Within r2SCAN, ScZr2InB [P4/mmm] is found to have an electrons per atom (filled shells, Sc 3d) of 1.7, a band centre from the Fermi level (filled shells, Sc 3d) of -1.65 eV, an electrons per atom (filled shells, Zr 4d) of 2.9, a band centre from the Fermi level (filled shells, Zr 4d) of -1.92 eV, an electrons per atom (filled shells, In 5s) of 1.2 and a band centre from the Fermi level (filled shells, In 5s) of -5.76 eV.
Within r2SCAN+rVV10, C6H10N18O4 [P21/c] is found to have an electrons per atom (filled shells, N 2p) of 3.2 and a band centre from the valence band top (filled shells, N 2p) of -4.70 eV.
Within r2SCAN+U, sodium iron double tungstate [P2/c] is found to have an electrons per atom (filled shells, Fe 3d) of 5.6, a band centre from the valence band top (filled shells, Fe 3d) of -5.62 eV, an electrons per atom (filled shells, W 5d) of 3.0, a band centre from the valence band top (filled shells, W 5d) of -4.03 eV, an electrons per atom (filled shells, O 2p) of 4.9 and a band centre from the valence band top (filled shells, O 2p) of -2.48 eV.
Tl2TiGe3O9 [P63/m] was studied in r2SCAN, where its electrons per atom (filled shells, Ge 4s) equals 0.5, its band centre from the valence band top (filled shells, Ge 4s) equals -7.61 eV, its electrons per atom (filled shells, Ge 4p) equals 1.0, its band centre from the valence band top (filled shells, Ge 4p) equals -4.53 eV, its electrons per atom (filled shells, O 2p) equals 5.0 and its band centre from the valence band top (filled shells, O 2p) equals -2.63 eV.
Within r2SCAN, U3Ga5 [Cmcm] is found to have an electrons per atom (filled shells, Ga 4p) of 1.9 and a band centre from the Fermi level (filled shells, Ga 4p) of -2.42 eV.
Ba2Ir3PdSb4 [P-4m2] was studied in r2SCAN, where its electrons per atom (filled shells, Ba 5p) equals 6.0, its band centre from the Fermi level (filled shells, Ba 5p) equals -13.26 eV, its electrons per atom (filled shells, Ir 5d) equals 8.3, its band centre from the Fermi level (filled shells, Ir 5d) equals -2.50 eV, its electrons per atom (filled shells, Pd 4d) equals 9.4 and its band centre from the Fermi level (filled shells, Pd 4d) equals -3.20 eV.
Within r2SCAN, W2NiP3 [C2/m] is found to have an electrons per atom (filled shells, W 5d) of 5.2, a band centre from the Fermi level (filled shells, W 5d) of -3.54 eV, an electrons per atom (filled shells, Ni 3d) of 8.8, a band centre from the Fermi level (filled shells, Ni 3d) of -2.61 eV, an electrons per atom (filled shells, P 3p) of 3.6 and a band centre from the Fermi level (filled shells, P 3p) of -4.89 eV.
Within r2SCAN+rVV10, K4Os2OCl10 [I4/mmm] is found to have an electrons per atom (filled shells, Cl 3p) of 5.5 and a band centre from the valence band top (filled shells, Cl 3p) of -3.05 eV.
Within r2SCAN+rVV10, C6H3Br3N2 [Pca2_1] is found to have an electrons per atom (filled shells, C 2p) of 2.6, a band centre from the valence band top (filled shells, C 2p) of -5.01 eV, an electrons per atom (filled shells, H 1s) of 0.6, a band centre from the valence band top (filled shells, H 1s) of -6.94 eV, an electrons per atom (filled shells, N 2p) of 3.3 and a band centre from the valence band top (filled shells, N 2p) of -5.03 eV.
Within r2SCAN, Zr5NbFe4 [P4/mmm] is found to have an electrons per atom (filled shells, Zr 4d) of 3.2, a band centre from the Fermi level (filled shells, Zr 4d) of -1.98 eV, an electrons per atom (filled shells, Nb 4d) of 4.3, a band centre from the Fermi level (filled shells, Nb 4d) of -1.52 eV, an electrons per atom (filled shells, Fe 3d) of 6.9 and a band centre from the Fermi level (filled shells, Fe 3d) of -1.59 eV.
Within r2SCAN, BaPt2Sb2 [P2_1/m] is found to have an electrons per atom (filled shells, Sb 5p) of 3.6 and a band centre from the Fermi level (filled shells, Sb 5p) of -3.67 eV.
FeGaF5 [Immm] was studied in r2SCAN+U, where its electrons per atom (filled shells, F 2p) equals 5.6 and its band centre from the valence band top (filled shells, F 2p) equals -4.79 eV.